Simulation summary

Task: estimate the r2SCAN+rVV10 result for a P21/m MoTe2(001)/Pmn21 Cu2CdSiSe4(110) junction (remark: this method failed a lab check: work of separation).
Answer: work of separation 0.27 J m-2

Q: What does r2SCAN+rVV10 give for a film of Sn(100) on ZnWO4(010)?
A: The interfacial distance is 2.73 Å.

Q: What does r2SCAN+rVV10 give for a Fm-3m ZrO2(111)/P-3m1 CaCd2Sb2(0001) junction?
A: The work of separation is 0.42 J m-2, the shortest distance across the interface is 2.52 Å and the interfacial dipole energy is -0.51 eV.

Q: What does r2SCAN+rVV10 give for a Fm-3m Cu(111)/Pm-3m SmRh(111) junction?
A: The work of separation is 3.27 J m-2, the shortest distance across the interface is 2.53 Å and the Φ(Cu) − Φ(SmRh) is 1.27 eV.

Task: estimate the r2SCAN+rVV10 with HSE06 band edges result for a Cmcm AgCuS(010)/P4/nmm PrOBr(001) heterostructure (remark: 4f levels left out).
Answer: Ev(AgCuS) - Ev(PrOBr) 1.68 eV and Ec(AgCuS) - Ec(PrOBr) -2.57 eV

Q: What does r2SCAN+rVV10 with HSE06 band edges give for a film of Fm-3m Ir(100) on Pnma Sb2Se3(100) (remark: this method failed a lab check: a barrier's change between two metals on one substrate)?
A: The electron injection barrier is 1.06 eV and the hole injection barrier is 0.28 eV.

Q: What does r2SCAN give for TaMoN/ZnS(001)?
A: The energy per unit interface area is -0.20 J m-2.

Task: estimate the r2SCAN+rVV10 result for a P-3m1 Ge2Sb2Te5(0001)/Cmcm DyCl3(010) junction.
Answer: work of separation 0.20 J m-2, shortest distance across the interface 3.74 Å and interfacial dipole energy 0.07 eV

Task: estimate the HSE06 result for W substituting for Ti at the C54-TiSi2(311)/Si(111) interface (at a coverage of 1.3 × 10¹⁴ atoms cm⁻²) (remark: a nearly equal site gives another shift; the contact is strongly strained; an idealized interface; the same calculation in r2SCAN failed its lab check).
Answer: substitutional impurity energy on the Ti site in the second atomic layer of C54-TiSi2, relative to the main interface site 0.00 eV and relative energy of a dopant substituting for Ti in bulk C54 TiSi2 (main interface site = 0) -0.16 eV

Q: What does dielectric-dependent PBE0 give for amorphous BNbO4 on Ge (remark: a learned potential made the glass; this method failed its lab check)?
A: The calculated band gap of the dielectric is 6.015 eV.

Q: What does r2SCAN+rVV10 give for P42/nmc Nb4O5(101) on Fm-3m ThO2(111) (remark: this method failed a lab check: work of separation)?
A: The work of separation is 1.53 J m-2.

Task: estimate the r2SCAN with HSE06 band edges result for Hf2Cu on SiGe(001) (remark: this method failed its lab check).
Answer: electron injection barrier 0.76 eV and hole injection barrier 0.27 eV

Q: What does r2SCAN+rVV10 with HSE06 band edges give for WS2/Cu2WS4 bilayer?
A: The Ec(WS2) - Ec(Cu2WS4) is 0.050 eV.

Task: estimate the r2SCAN with hybrid band edges result for an a-Ge0.8Si0.2O2/GaN gate stack (remark: a learned potential made the glass; this method failed a lab check: barrier for electrons).
Answer: Ec(Ge0.8Si0.2O2) - Ec(GaN) 1.395 eV

Q: What does r2SCAN+rVV10 with HSE06 band edges give for a film of R-3c Ni3C(10-14) on Fm-3m Rb2PtCl6(100) (remark: this method failed a lab check: a barrier's change between two metals on one substrate)?
A: The electron injection barrier is 0.94 eV and the hole injection barrier is 2.08 eV.

Task: estimate the r2SCAN result for Mo3Ge on diamond(111).
Answer: energy per unit interface area 3.17 J m-2

Task: estimate the r2SCAN+rVV10 result for a Fm-3m ZrO2(110)/P21/m HfS3(001) junction.
Answer: work of separation 0.60 J m-2, shortest distance across the interface 2.92 Å and interfacial dipole energy 0.62 eV

Task: estimate the r2SCAN with HSE06 band edges result for RhSi on BAs(110) (remark: this method failed a lab check: a barrier's change between two contacts on one III–V crystal; this method failed a lab check: a barrier's change between two nitrides or other such compounds on Si or Ge).
Answer: electron injection barrier 1.57 eV and hole injection barrier 0.19 eV

Task: estimate the r2SCAN+rVV10 with HSE06 band edges result for monolayer TiS3 on Td-MoTe2 (remark: this method failed a lab check: a barrier's change between two contacts, against spectra).
Answer: electron injection barrier 0.319 eV and hole injection barrier 0.796 eV

Q: What does r2SCAN+rVV10 give for an Immm V3B4(001)/Pnma NiSi(111) junction?
A: The work of separation is 4.54 J m-2, the shortest distance across the interface is 2.08 Å and the Φ(V3B4) − Φ(NiSi) is -0.26 eV.

Q: What does r2SCAN+rVV10 give for Pmc21 InGaN2(010) [wurtzite (10-10)] on 4H SiC(11-20)?
A: The work of separation is 2.75 J m-2, the shortest distance across the interface is 1.58 Å and the interfacial dipole energy is -0.84 eV.

Q: What does r2SCAN+rVV10 with HSE06 band edges give for a film of Cmcm VB(111) on R-3m RbDyO2(10-14) (remark: this method failed a lab check: a barrier's change between two metals on one substrate; 4f levels left out)?
A: The electron injection barrier is 1.16 eV and the hole injection barrier is 3.88 eV.

Task: estimate the r2SCAN+rVV10 result for an I4/mmm NbPd3(001)/F-43m TiPtGe(100) junction.
Answer: shortest distance across the interface 2.58 Å and interfacial dipole energy 0.25 eV

Task: estimate the r2SCAN+rVV10 with HSE06 band edges result for an I-42d ZnSiAs2(101)/I-42d CuGaSe2(101) heterostructure, fit 2 (remark: this method missed its lab check).
Answer: Ev(ZnSiAs2) - Ev(CuGaSe2) 0.58 eV and Ec(ZnSiAs2) - Ec(CuGaSe2) 0.91 eV